| Crystal | Symmetry | Theory | Remark | Enthalpy of mixing ΔH_mix from the P-6m2 end members Li2NbVS4 and Li2TaVS4 [meV atom⁻¹] |
|---|---|---|---|---|
| Li4TaNbV2S8 | Imm2, No. 44 | BLYP | doubtful: it includes the strain energy of another functional's geometry | -0.946 |